Computed values

When a (11-20)-oriented CuPt-ordered In2AsSb surface (film thickness 8.8 Å) is calculated with DFT (LDA), the surface formation energy is 0.53 J/m².
We ran DFT (PBEsol) on a (010)-oriented FeB-type YPt surface (film thickness 9.0 Å) and found that its surface formation energy is 1.52 J/m².
When a (100)-oriented GeSiN2O surface (P2_1) (film thickness 14.4 Å) is calculated with DFT (LDA) (remark: doubtful: it includes the strain energy of another functional's geometry), the surface formation energy is 1.84 J/m².
When a (11-20)-oriented MgCdSSe surface (P3m1) (film thickness 4.2 Å) is calculated with PET-OMat-S (machine-learned potential), the surface formation energy is 0.31 J/m².
We ran PET-OMat-S (machine-learned potential) on a (110)-oriented CsCl-type FeRh surface (film thickness 10.5 Å) and found that its surface formation energy is 1.92 J/m².
When a (11-20)-oriented Pb2SSe surface (R-3m) (film thickness 8.6 Å) is calculated with DFT (PBE), the surface formation energy is 0.24 J/m².
We ran PET-OMat-S (machine-learned potential) on a (110)-oriented B2 MnRh surface (film thickness 4.2 Å) and found that its surface formation energy is 1.94 J/m².
We ran MACE-MPA-0 (machine-learned potential) on a (010)-oriented TiMo3CN surface (Imm2) (film thickness 4.2 Å) and found that its surface formation energy is 2.01 J/m².
We ran PET-OMat-S (machine-learned potential) on a (110)-oriented YLuN2 surface (P4/mmm) (film thickness 7.1 Å) and found that its surface formation energy is 1.09 J/m².
When a (11-20)-oriented Ca2Zn2S3Se surface (P3m1) (film thickness 8.3 Å) is calculated with DFT (PBE), the surface formation energy is 0.30 J/m².
Measurements on SiO2 (quartz, P3121) find a mean surface energy of 0.78 J/m² (powder). When the (0001) surface of α-quartz SiO2 (P3121) (10.9 Å film) is calculated with PET-OMAD-S (machine-learned potential), the surface formation energy is 2.34 J/m².
We ran DFT (PBEsol) on a (100)-oriented Mg3F2Br4 surface (I4/mmm) (film thickness 15.4 Å) and found that its surface formation energy is 0.15 J/m².
We ran PET-OMAD-S (machine-learned potential) on the (11-20) surface of Ga4C3 (R-3m) (6.7 Å film) and found that its surface formation energy is 1.36 J/m².
When a (0001)-oriented WMo3 surface (R-3m) (film thickness 4.6 Å) is calculated with EAM (force field), the surface formation energy is 2.94 J/m².
When a (010)-oriented CaCdS2O8 surface (Amm2) (film thickness 3.5 Å) is calculated with DFT (PBEsol), the surface formation energy is 0.35 J/m².
We ran RPBE on a (100)-oriented TiSi surface (Cmmm) (film thickness 10.9 Å) (remark: doubtful: it includes the strain energy of another functional's geometry) and found that its surface formation energy is 1.38 J/m².
When the (010) surface of Hf3Zr2N5 (Immm) (6.8 Å film) is calculated with DFT (LDA) (remark: doubtful: it includes the strain energy of another functional's geometry), the surface formation energy is 1.98 J/m².
When a (100)-oriented WMo3N2 surface (Imm2) (film thickness 8.4 Å) is calculated with RPBE (remark: doubtful: it includes the strain energy of another functional's geometry), the surface formation energy is 1.78 J/m².
We ran DFT (PBE) on a (111)-oriented Ti3Sn surface (Pm-3m) (film thickness 9.6 Å) and found that its surface formation energy is 1.40 J/m².
We ran DFT (PBEsol) on a (100)-oriented LiSc surface (P4/nmm) (film thickness 9.6 Å) and found that its surface formation energy is 0.96 J/m².
We ran DFT (PBE) on a (10-10)-oriented PtSb2 surface (P-3m1) (film thickness 10.4 Å) and found that its surface formation energy is 0.63 J/m².
When a (010)-oriented TiMoP2 surface (Imm2) (film thickness 8.3 Å) is calculated with DFT (PBE), the surface formation energy is 2.45 J/m².
We ran PET-OMat-S (machine-learned potential) on a (110)-oriented zinc-blende FeN surface (film thickness 6.0 Å) and found that its surface formation energy is 1.38 J/m².
We ran DFT (PBE) on the (001) surface of HfZrO4 (P21/c) (8.1 Å film) and found that its surface formation energy is 1.36 J/m².
We ran PET-OMAD-S (machine-learned potential) on a (110)-oriented Heusler AuAgZn2 surface (film thickness 4.4 Å) and found that its surface formation energy is 0.92 J/m².
When the (100) surface of LaFeSi (P4/nmm) (4.0 Å film) is calculated with SevenNet-l3i5 (machine-learned potential), the surface formation energy is 1.11 J/m².
When the (100) surface of LaNi2As2 (P4/nmm) (6.4 Å film) is calculated with PET-OMat-S (machine-learned potential), the surface formation energy is 0.90 J/m².
When the (010) surface of SnGeTe2 (Cm) (8.6 Å film) is calculated with DFT (PBE), the surface formation energy is 0.19 J/m².
We ran PBE+D3(BJ) on the (010) surface of PbSn3O8 (Cmmm) (10.4 Å film) (remark: doubtful: it includes the strain energy of another functional's geometry) and found that its surface formation energy is 1.16 J/m².
When a (001)-oriented Ca2CuO3 surface (Immm) (film thickness 12.0 Å) is calculated with DFT (PBEsol), the surface formation energy is 0.85 J/m².
We ran SevenNet-0 (machine-learned potential) on the (100) surface of AlTaO4 (C2/m) (17.4 Å film) and found that its surface formation energy is 1.36 J/m².
When a (11-20)-oriented In2GaAsSb2 surface (P3m1) (film thickness 6.6 Å) is calculated with DFT (PBEsol), the surface formation energy is 0.50 J/m².